{"formula": "orthorhombic NiSc2As(010) surface", "sg": "Amm2", "case": "3.7 Å film", "xc": "r²SCAN", "theoretical band gap [eV]": 0.00}
{"formula": "TiSnS2Se2", "sg": "Imm2", "case": "(110) surface, 15.3 Å film", "xc": "MVS", "electron affinity [eV]": 5.64}
{"formula": "orthorhombic AuPd(100) surface", "sg": "Pmma", "case": "7.0 Å film", "xc": "r2SCAN+SOC", "work function [eV]": 5.36}
{"formula": "Mg2Ga", "sg": "P31c", "case": "Cd substituting for Ga (site 1 of 2), 1 in 18", "xc": "PBEsol", "density of states within about 0.4 eV of the Fermi level [states/eV per atom]": 0.348}
{"formula": "tetragonal MgCs2Br2Cl2", "sg": "I4/mmm", "xc": "MACE-MPA-0+D3(BJ) (machine-learned potential)", "bulk modulus [GPa]": 20}
{"formula": "orthorhombic NiPt6Fe2", "sg": "Fmmm", "xc": "HSEsol", "density of states within about 0.4 eV of the Fermi level [states/eV per atom]": 0.334, "spin polarisation near the Fermi level [%]": -23.16, "largest spin moment on one atom [μB]": 3.696}
{"formula": "tetragonal Cu2MgGeTe4", "sg": "I-42m", "case": "silver at the copper position, 1 in 10", "xc": "PET-OMat-S (machine-learned potential)", "substitution energy [eV]": 0.03}
{"formula": "tetragonal Bi2Ba5O2", "sg": "P4/mmm", "xc": "PBEsol+D3", "theoretical widest gap near the Fermi level [eV]": 0.329, "theoretical gap between filled and empty levels [eV]": 0.329}
{"formula": "SrMg6Zn4", "sg": "P-6m2", "case": "neutral Zn vacancy (9-fold site), 33-atom cell", "xc": "HISS", "density of states within about 0.4 eV of the Fermi level [states/eV per atom]": 0.326}
{"formula": "Ta12Ag2Ir13", "sg": "Fmm2", "case": "middle pair", "xc": "PBEsol", "density of states within about 0.4 eV of the Fermi level [states/eV per atom]": 0.733}
{"formula": "FePd2O6", "case": "Ni substituting for Pd in a sheet, 1 in 8", "xc": "PBEsol+SOC", "density of states within about 0.4 eV of the Fermi level [states/eV per atom]": 0.396, "net spin moment of the cell [μB]": 7.997, "largest spin moment on one atom [μB]": 1.748, "largest orbital moment on one atom, in size [μB]": 0.098}
{"formula": "orthorhombic GaSF", "sg": "Pnnm", "case": "isolated sheet, 3 layers", "xc": "r2SCAN+D3(BJ)", "electron effective mass [m_e]": 0.33}